Calculated properties

Formula	Space group	System	Theory	Remark	Result
orthorhombic Ni7Cu5 intermetallic	Pmm2, orthorhombic	-	r2SCAN meta-GGA	-	density of states within about 0.4 eV of the Fermi energy 0.880 states/eV per atom; electron spin polarization in an energy window around EF -62.21 %; largest atomic spin magnetic moment 0.690 μ_B
monoclinic Ir3Rh intermetallic	C2/m, monoclinic	-	r²SCAN+SOC	-	density of states within about 0.4 eV of the Fermi energy 0.987 states/eV per atom
A15 PdV3	Pm-3n, cubic	-	rev-vdW-DF2	-	density of states within about 0.4 eV of the Fermi energy 1.388 states/eV per atom
cubic Ti6Pt7Al16 intermetallic	Fm-3m, cubic	Zr dopant on a Ti site, 1 in every 6 substituted	HSE06 hybrid DFT	-	density of states within about 0.4 eV of the Fermi energy 0.223 states/eV per atom
cubic Rh6Al2B (rhodium aluminum boride)	Fm-3m, cubic	Sn dopant on an Al site, 1 in every 8 substituted	HSE06 hybrid DFT	-	density of states within about 0.4 eV of the Fermi energy 0.448 states/eV per atom
GeSi12C	R3m	P substituting for Ge, 1 in 4	GFN1-xTB (tight binding)	-	density of states within about 0.4 eV of the Fermi energy 0.174 states/eV per atom
tetragonal VNi5In intermetallic	P4/mmm, tetragonal	-	DFT-LDA	-	density of states within about 0.4 eV of the Fermi energy 0.743 states/eV per atom
MgIr2In	Fm-3m	neutral In vacancy, 32-atom cell	r²SCAN+SOC	-	density of states within about 0.4 eV of the Fermi energy 0.576 states/eV per atom
trigonal Co2In3 intermetallic	P-3m1, trigonal	neutral In vacancy (11-fold site), 30-atom supercell	DFT (PBEsol)	-	density of states within about 0.4 eV of the Fermi energy 1.111 states/eV per atom; electron spin polarization in an energy window around EF -30.78 %; largest atomic spin magnetic moment 0.955 μ_B
hexagonal BSn3Zr5	P63/mcm, hexagonal	In dopant on a Sn site, 1 in every 12 substituted	HSEsol	-	density of states within about 0.4 eV of the Fermi energy 0.513 states/eV per atom
hexagonal TaWMoP3 (tantalum tungsten molybdenum phosphide)	P-6m2, hexagonal	Ag dopant on a Mo site, 1 in every 6 substituted	SOGGA	-	density of states within about 0.4 eV of the Fermi energy 0.411 states/eV per atom
monoclinic La6P2RhS3	C2/m, monoclinic	neutral La vacancy (next to 2 P, 1 Rh and 3 S), 36-atom supercell	HSE06 hybrid DFT	-	density of states within about 0.4 eV of the Fermi energy 0.361 states/eV per atom
monoclinic Pd11In5 intermetallic	P2/m, monoclinic	neutral Pd vacancy (site 2 of 7), 32-atom supercell	r2SCAN meta-GGA	-	density of states within about 0.4 eV of the Fermi energy 0.355 states/eV per atom
tetragonal TiRuAl5 intermetallic	P4/mmm, tetragonal	Co dopant on a Ru site, 1 in every 4 substituted	r2SCAN meta-GGA	-	density of states within about 0.4 eV of the Fermi energy 0.395 states/eV per atom
monoclinic Mo2S7Sn2Te	Cm, monoclinic	Ta dopant on a Mo site, 1 in every 6 substituted	r2SCAN meta-GGA	-	density of states within about 0.4 eV of the Fermi energy 0.365 states/eV per atom
tetragonal Zr4TiN5 (zirconium titanium nitride)	I4/m, tetragonal	-	r²SCAN+SOC	-	density of states within about 0.4 eV of the Fermi energy 0.374 states/eV per atom
hexagonal Nb2WMoSe8 (niobium tungsten molybdenum selenide)	P-6m2, hexagonal	neutral interstitial F, 36-atom supercell	rVV10	-	density of states within about 0.4 eV of the Fermi energy 0.288 states/eV per atom
tetragonal CaPtZnAl2 intermetallic	I4mm, tetragonal	neutral Al vacancy, 25-atom supercell	r²SCAN+D3(BJ)-ATM	-	density of states within about 0.4 eV of the Fermi energy 0.454 states/eV per atom
tetragonal MnFe2Ni3 intermetallic	P4/mmm, tetragonal	Cu dopant on a Ni site (site 3 of 4), with 16.7% copper	HSE12s	doubtful: the run may have ended in a false, metastable or unconverged electronic or spin state	density of states within about 0.4 eV of the Fermi energy 0.363 states/eV per atom; electron spin polarization in an energy window around EF -51.47 %; total spin moment ms of the cell 25.02 μ_B
trigonal CuMo7N8 (copper molybdenum nitride)	P3m1, trigonal	far configuration	DFT (PBEsol)	-	density of states within about 0.4 eV of the Fermi energy 0.449 states/eV per atom; pair binding energy (negative = bound) 0.239 eV
monoclinic Ca2ScMoO6 (calcium scandium molybdenum oxide)	C2/m, monoclinic	Ta dopant on a Mo site, 1 in every 4 substituted	HSE06 hybrid DFT	-	density of states within about 0.4 eV of the Fermi energy 0.003 states/eV per atom; total spin moment ms of the cell 3 μ_B; largest atomic spin magnetic moment 0.597 μ_B
tetragonal TiNbPdZn intermetallic	P4mm, tetragonal	neutral Pd vacancy, 32-atom supercell	HSE06 hybrid DFT	-	density of states within about 0.4 eV of the Fermi energy 0.560 states/eV per atom
orthorhombic Ti3WSi8 (titanium tungsten silicide)	C222, orthorhombic	neutral Si vacancy (next to 5 Si, 4 Ti and 1 W), 24-atom supercell	DFT-LDA	-	density of states within about 0.4 eV of the Fermi energy 0.390 states/eV per atom
WPt14Pd	P4/mmm	-	optB86b-vdW	-	density of states within about 0.4 eV of the Fermi energy 1.223 states/eV per atom